DFT results

bare Ru(0001) slab, reaction HfCp2Me2 → C12H15Hf* + H* (by C-H scission; HfCp2Me2 = bis(cyclopentadienyl)dimethylhafnium) at a full inhibitor layer of trimethoxy(propyl)silane (bound by Si(nPr)(OMe)3 → SiC6H15O3* + ½ H2; 1.9 per nm²), A = 1.57 nm², P = 10 Pa | transition-state theory on optB88-vdW//r2SCAN+rVV10 (remark: not checked against measurements; an unconfirmed saddle; the inhibitors move aside, over an unknown barrier; with estimated vibrations) | Arrhenius activation energy at 250 °C, relative to the adsorbed state 1.31 eV | lg(k/s⁻¹) for the reaction starting from the adsorbed state, 250 °C -2.0 | lg(k_rev/s⁻¹), T = 250 °C 4.6 | log10 of the reaction probability per impingement at T = 250 °C -12.8
amorphous SiO2 with 4.1 OH/nm², reaction O-H* + Ru(EtCp)(NC4H4) → O-Ru(EtCp)* + pyrrole (Ru(EtCp)(NC4H4) = (ethylcyclopentadienyl)(pyrrolyl)ruthenium) at a full inhibitor layer of (dimethylamino)trimethylsilane (bound by SiMe3(NMe2) + H* → SiC3H9* + C2H7N; 2.8 per nm²), A = 1.45 nm², P = 10 Pa | transition-state theory on optB88-vdW//r2SCAN+rVV10 (remark: not checked against measurements; one patch of a glass that a learned potential made; the slab has a lower form; with estimated vibrations) | Arrhenius activation energy at 250 °C, relative to the adsorbed state 0.71 eV | lg(k/s⁻¹) for the reaction starting from the adsorbed state, 250 °C 5.2 | log10 of the reaction probability per impingement at T = 250 °C -9.5
TiN (100), bare, reaction Ru(EtCp)2 → C14H17Ru* + H* (by C-H scission, on the surface's metal atoms; Ru(EtCp)2 = bis(ethylcyclopentadienyl)ruthenium) at a full inhibitor layer of benzaldehyde (bound by benzaldehyde → benzaldehyde*; 2.2 per nm²), A = 1.78 nm², P = 10 Pa | transition-state theory on rev-vdW-DF2//r2SCAN+rVV10 (remark: not checked against measurements; from a constrained structure, not a true saddle; its electronic state is in doubt; with estimated vibrations) | Arrhenius activation energy at 250 °C, relative to the adsorbed state 1.58 eV | lg(k/s⁻¹) for the reaction starting from the adsorbed state, 250 °C -1.8 | log10 of the reaction probability per impingement at T = 250 °C -13.7
Cu native-oxide surrogate, Cu2O(100) with 5.6 bridging OH per square nanometer, reaction O-H* + HfCl4 → O-HfCl3* + HCl at a full inhibitor layer of ethanol (bound by EtOH + OH* → C2H5O* + H2O; 5.6 per nm²), less one molecule per cell,, A = 1.43 nm², P = 10 Pa | transition-state theory on rev-vdW-DF2//r2SCAN+rVV10 (remark: not checked against measurements; with estimated vibrations) | Arrhenius activation energy at 250 °C, relative to the adsorbed state 0.80 eV | lg(k_rev/s⁻¹), T = 250 °C 9.2 | log10 of the reaction probability per impingement at T = 250 °C -5.8
bare Cu(111), reaction Ru(PhEt)(Et-chd) → Ru(Et-chd)* + PhEt* (Ru(PhEt)(Et-chd) = (1-ethyl-1,4-cyclohexadiene)(ethylbenzene)ruthenium) at a full inhibitor layer of butanethiol (bound by BuSH → C4H9S* + ½ H2; 6.1 per nm²), 1.48 nm² cell, gas at 10 Pa | transition-state theory on rev-vdW-DF2//r2SCAN+rVV10 (remark: not checked against measurements; a surface atom is drawn up, over an unknown barrier; from a constrained structure, not a true saddle; its electronic state is in doubt; the top may be a constrained point on the way into the layer; with estimated vibrations) | Arrhenius activation energy at 250 °C, relative to the adsorbed state 3.64 eV | lg(k/s⁻¹) for the reaction starting from the adsorbed state, 250 °C -19.2 | log10 of the reaction probability per impingement at T = 250 °C -33.9
bare W(110) slab, reaction HfCpCl3 → C5H4Cl3Hf* + H* (by C-H scission; HfCpCl3 = trichloro(cyclopentadienyl)hafnium) at a full inhibitor layer of aniline (bound by aniline → C6H6N* + ½ H2; 2.7 per nm²), A = 1.48 nm², P = 10 Pa | transition-state theory on optB88-vdW//r2SCAN+rVV10 (remark: not checked against measurements; with estimated vibrations) | Arrhenius activation energy at 250 °C, relative to the adsorbed state 1.46 eV | lg(k/s⁻¹) for the reaction starting from the adsorbed state, 250 °C -1.8 | lg(k_rev/s⁻¹), T = 250 °C 7.1 | log10 of the reaction probability per impingement at T = 250 °C -12.4
amorphous WO3 with 4.1 OH/nm² (model of the native oxide on W), reaction O-H* + MoO2Cl2 → O-MoO2Cl* + HCl at a full inhibitor layer of trimethoxy(propyl)silane (bound by Si(nPr)(OMe)3 + H* → SiC5H13O2* + CH4O; 2.0 per nm²), A = 1.46 nm², P = 10 Pa | transition-state theory on rev-vdW-DF2//r2SCAN+rVV10 (remark: not checked against measurements; from a constrained structure, not a true saddle; one patch of a glass that a learned potential made; with estimated vibrations) | Arrhenius activation energy at 400 °C, relative to the adsorbed state 1.22 eV | lg(k/s⁻¹) for the reaction starting from the adsorbed state, 400 °C 4.1 | log10 of the reaction probability per impingement at T = 400 °C -10.0
hydroxylated wurtzite ZnO(0001), with 5.6 bridging OH per nm², reaction Ru(EtCp)2 → Ru(EtCp)* + EtCp* (Ru(EtCp)2 = bis(ethylcyclopentadienyl)ruthenium), 1.08 nm² cell, gas at 10 Pa | transition-state theory on rev-vdW-DF2//r2SCAN+rVV10 (remark: this method missed its lab check on sticking probabilities; crowded by its periodic images; the polar slab has an unscreened field; the saddle covers only part of the step) | Arrhenius activation energy at 250 °C, relative to the adsorbed state 1.58 eV | lg(k/s⁻¹) for the reaction starting from the adsorbed state, 250 °C -2.2 | lg(k_rev/s⁻¹), T = 250 °C 1.2 | log10 of the forward turnover frequency in s⁻¹ at 250 °C, neglecting the reverse reaction -8.5
amorphous HfO2 with 6.7 OH/nm², reaction Hf(NMe2)4 → HfC8H24N4(H)* (in which the surface's O-H bond parts, with what it took from the surface in brackets; Hf(NMe2)4 = tetrakis(dimethylamido)hafnium) at a full inhibitor layer of benzoic acid (bound by PhCOOH + OH* → C7H5O2* + H2O; 5.0 per nm²), A = 1.19 nm², P = 10 Pa | transition-state theory on rev-vdW-DF2//r2SCAN+rVV10 (remark: not checked against measurements; a surface atom is drawn up, over an unknown barrier; from a constrained structure, not a true saddle; one patch of a glass that a learned potential made; with estimated vibrations) | Arrhenius activation energy at 250 °C, relative to the adsorbed state 3.87 eV | lg(k/s⁻¹) for the reaction starting from the adsorbed state, 250 °C -27.4 | log10 of the reaction probability per impingement at T = 250 °C -41.2
a-Ta2O5 at 4.7 OH nm⁻² with surface-bound O-Ru(EtCp)* from the Ru(EtCp)(dmpd) + O-H* ligand-exchange step with Hdmpd elimination, reaction Ru(EtCp)* + H2 → RuH(EtCp)* + H* (with that H on an atom that held the fragment), A = 1.27 nm², P = 10 Pa | transition-state theory on HSE06-D3(BJ)//r2SCAN+rVV10 (remark: not checked against measurements; a bond of the adsorbed molecule is much longer than in the gas; one patch of a glass that a learned potential made; the precursor's own reaction is doubtful; the slab has a lower form) | Arrhenius activation energy at 250 °C, relative to the adsorbed state 1.17 eV | lg(k/s⁻¹) for the reaction starting from the adsorbed state, 250 °C 1.7 | log10 of the forward turnover frequency in s⁻¹ at 250 °C, neglecting the reverse reaction -4.4
amorphous TiO2 with 4.1 OH/nm², reaction O-H* + TiCl4 → O-TiCl3* + HCl at a full inhibitor layer of acetylacetone (enol) (bound by Hacac + OH* → C5H7O2* + H2O; 2.0 per nm²), less one molecule per cell,, A = 1.46 nm², P = 10 Pa | transition-state theory on ωB97M-V//r2SCAN+rVV10 (remark: not checked against measurements; one patch of a glass that a learned potential made; with estimated vibrations) | Arrhenius activation energy at 250 °C, relative to the adsorbed state 0.68 eV | lg(k/s⁻¹) for the reaction starting from the adsorbed state, 250 °C 6.5 | lg(k_rev/s⁻¹), T = 250 °C 7.7 | log10 of the reaction probability per impingement at T = 250 °C -1.1
amorphous Si3N4 with 4.3 F and 4.3 NH per nm², reaction N-H* + Hf(OtBu)4 → N-Hf(OtBu)3* + tBuOH (Hf(OtBu)4 = tetrakis(tert-butoxo)hafnium), 1.16 nm² cell, gas at 10 Pa | transition-state theory on optB88-vdW//r2SCAN+rVV10 (remark: r2SCAN+rVV10 missed its lab check on sticking probabilities; crowded by its periodic images; its edge-sharing tetrahedra may be unusually reactive; one patch of a glass that a learned potential made; the slab has a lower form) | Arrhenius activation energy at 250 °C, relative to the adsorbed state 0.63 eV | lg(k/s⁻¹) for the reaction starting from the adsorbed state, 250 °C 5.2 | lg(k_rev/s⁻¹), T = 250 °C 6.0 | log10 of the reaction probability per impingement at T = 250 °C -1.0
amorphous Al2O3 with 7.2 OH per nm², reaction O-H* + MoO2(acac)2 → O-MoO2(acac)* + Hacac (MoO2(acac)2 = bis(acetylacetonato)dioxomolybdenum) at a full inhibitor layer of (dimethylamino)trimethylsilane (bound by SiMe3(NMe2) + H* → SiC3H9* + C2H7N; 2.7 per nm²), less one molecule per cell,, 1.11 nm² cell, gas at 10 Pa | transition-state theory on rev-vdW-DF2//r2SCAN+rVV10 (remark: not checked against measurements; crowded by its periodic images; one patch of a glass that a learned potential made; the slab has a lower form; with estimated vibrations) | Arrhenius activation energy at 250 °C, relative to the adsorbed state 0.97 eV | lg(k/s⁻¹) for the reaction starting from the adsorbed state, 250 °C 3.8
bare C54 TiSi2(001) surface, reaction HfCl4 → HfCl3* + Cl* at a full inhibitor layer of pyridine (bound by pyridine → C5H4N* + H*; 3.8 per nm²), less one molecule per cell,, A = 1.57 nm², P = 10 Pa | transition-state theory on optB88-vdW//r2SCAN+rVV10 (remark: not checked against measurements; a higher saddle may lie on the way; the slab has a lower form; with estimated vibrations) | Arrhenius activation energy at 250 °C, relative to the adsorbed state 1.52 eV | lg(k/s⁻¹) for the reaction starting from the adsorbed state, 250 °C -1.5 | log10 of the forward turnover frequency in s⁻¹ at 250 °C, neglecting the reverse reaction -1.5
Si(100)-(2×1), with one OH and one H on each dimer, and every OH on the same side of the row, reaction Si-H* + MoCl5 → Si-Cl* + MoHCl4 at a full inhibitor layer of (dimethylamino)trimethylsilane (bound by SiMe3(NMe2) + H* → SiC3H9* + C2H7N; 3.4 per nm²), 1.18 nm² cell, gas at 10 Pa | transition-state theory on HSE06-D3(BJ)//r2SCAN+rVV10 (remark: not checked against measurements; from a constrained structure, not a true saddle; its electronic state is in doubt; with estimated vibrations) | Arrhenius activation energy at 400 °C, relative to the adsorbed state 3.46 eV | lg(k/s⁻¹) for the reaction starting from the adsorbed state, 400 °C -13.4
4H-SiC(0001), with one OH on each top Si atom, reaction O-H* + Hf(NEtMe)4 → O-Hf(NEtMe)3* + HNEtMe (Hf(NEtMe)4 = tetrakis(ethylmethylamido)hafnium), 1.80 nm² cell, gas at 10 Pa | transition-state theory on r2SCAN+rVV10 (remark: this method missed its lab check on sticking probabilities; on the hexagonally stacked one of this polytype's two terraces) | Arrhenius activation energy at 250 °C, relative to the adsorbed state 0.10 eV | log10(ν / s⁻¹) of the reaction out of the adsorbed state at 250 °C 12.4 | lg(k/s⁻¹) for the reaction starting from the adsorbed state, 250 °C 11.5 | lg(k_rev/s⁻¹), T = 250 °C 9.6 | log10 of the reaction probability per impingement at T = 250 °C -1.5
bare Ir(111) slab, reaction MoF6 → MoF5* + F*, A = 1.02 nm², P = 10 Pa | transition-state theory on rev-vdW-DF2//r2SCAN+rVV10 (remark: this method missed its lab check on sticking probabilities; a higher saddle may lie on the way; the adsorbed molecule has a nearly broken bond; the saddle may be that of another motion) | Arrhenius activation energy at 250 °C, relative to the adsorbed state 0.21 eV | lg(k/s⁻¹) for the reaction starting from the adsorbed state, 250 °C 10.8 | log10 of the forward turnover frequency in s⁻¹ at 250 °C, neglecting the reverse reaction 0.1
wurtzite CoO(0001) with 5.7 bridging OH per nm² (a model of cobalt's native oxide), reaction [C4H9O3P]H* + MoCl5 → [C4H9O3P]MoCl4* + HCl at a full inhibitor layer of butylphosphonic acid (bound by BuPO3H2 → PC4H10O3* + H*; 2.8 per nm²), 1.40 nm² cell, gas at 10 Pa | transition-state theory on rev-vdW-DF2//r2SCAN+rVV10 (remark: not checked against measurements; an unconfirmed saddle; its electronic state is in doubt; this method nearly closes the oxide's gap; with estimated vibrations) | Arrhenius activation energy at 400 °C, relative to the adsorbed state 0.64 eV | lg(k/s⁻¹) for the reaction starting from the adsorbed state, 400 °C 8.4 | log10 of the reaction probability per impingement at T = 400 °C 0.0
OH-terminated a-MoO3 (4.1 OH/nm²) as a model for molybdenum native oxide, reaction C6H6N* + H2 → aniline + H* at a full inhibitor layer of aniline (bound by aniline + OH* → C6H6N* + H2O; 2.7 per nm²), A = 1.46 nm², P = 10 Pa | transition-state theory on r2SCAN+rVV10 (remark: this method missed its lab check on layers' densities and losses; a lower path may exist; a structure isn't fully relaxed; one patch of a glass that a learned potential made) | Arrhenius activation energy at 250 °C, relative to the adsorbed state 1.82 eV | log10(ν / s⁻¹) of the reaction out of the adsorbed state at 250 °C 9.8 | lg(k/s⁻¹) for the reaction starting from the adsorbed state, 250 °C -7.8 | lg(k_rev/s⁻¹), T = 250 °C 1.5 | log10 of the reaction probability per impingement at T = 250 °C -20.1
bare Mo(110) slab, reaction MoO2Cl2 → MoO2Cl* + Cl* at a full inhibitor layer of benzenethiol (bound by PhSH → C6H5S* + ½ H2; 2.0 per nm²), A = 1.54 nm², P = 10 Pa | transition-state theory on r2SCAN+rVV10 (remark: not checked against measurements; the inhibitors move aside, over an unknown barrier; with estimated vibrations) | Arrhenius activation energy at 400 °C, relative to the adsorbed state 0.45 eV | log10(ν / s⁻¹) of the reaction out of the adsorbed state at 400 °C 13.2 | lg(k/s⁻¹) for the reaction starting from the adsorbed state, 400 °C 9.8 | lg(k_rev/s⁻¹), T = 400 °C 2.6 | log10 of the reaction probability per impingement at T = 400 °C 0.0
(0001) facet of hexagonal La2O3 bearing 10.0 hydroxyl (OH) groups per square nanometer, reaction [C4H9S]* + MoCl5 → Cl* + [C4H9S]MoCl4 at a full inhibitor layer of butanethiol (bound by BuSH + OH* → C4H9S* + H2O; 5.8 per nm²), A = 1.20 nm², P = 10 Pa | transition-state theory on rev-vdW-DF2//r2SCAN+rVV10 (remark: not checked against measurements; a higher saddle may lie on the way; an unconfirmed saddle; the slab has a lower form; the surface has many forms, and lower ones may exist; with estimated vibrations) | Arrhenius activation energy at 400 °C, relative to the adsorbed state 3.39 eV | lg(k/s⁻¹) for the reaction starting from the adsorbed state, 400 °C -13.9 | log10 of the reaction probability per impingement at T = 400 °C -28.0